[r²SCAN+rVV10] Ra2HOAt (space group C2/m, No. 12): CBM effective mass = 0.77 m_0
[r²SCAN+U] Cs2LiFe3F12 (space group R-3m, No. 166): CBM effective mass = 10.00 m_0
[r²SCAN] Li3BP2O8 (space group P-1): CBM effective mass = 0.62 m_0
[r²SCAN+rVV10] RuC4O4 (space group Ibam, No. 72): CBM effective mass = 2.30 m_0
[r²SCAN+rVV10] C14H21NO4 (space group P-1): CBM effective mass = 17.00 m_0
[r²SCAN] TlMg(SO4)2 (space group R-3, No. 148): CBM effective mass = 2.10 m_0
[r²SCAN] Li6CaBr8 (space group Fm-3m, No. 225): CBM effective mass = 0.37 m_0
[r²SCAN+U] CaFe4O6 (space group Cmcm, No. 63): CBM effective mass = 13.00 m_0
[r²SCAN+rVV10] LaAcBiN (space group P4/nmm): CBM effective mass = 0.28 m_0
[r²SCAN+rVV10] K2CdZrSe4 (space group P2/m, No. 10): CBM effective mass = 0.61 m_0
[r²SCAN] La4Ti5Te3O24 (space group P1, No. 1): CBM effective mass = 5.90 m_0
[r²SCAN] RbAcNb2O7 (space group P4/mmm): CBM effective mass = 0.58 m_0
[r²SCAN+U] Ni3TeO6 (space group R-3, No. 148): CBM effective mass = 0.38 m_0
[r²SCAN+rVV10] Mo3Te4Se2 (space group P-6m2, No. 187): CBM effective mass = 0.69 m_0
[r²SCAN] RbFeHfS3 (space group P-1, No. 2): CBM effective mass = 1.50 m_0
[r²SCAN+rVV10] Fr2LiTlCl6 (space group Fm-3m, No. 225): CBM effective mass = 0.50 m_0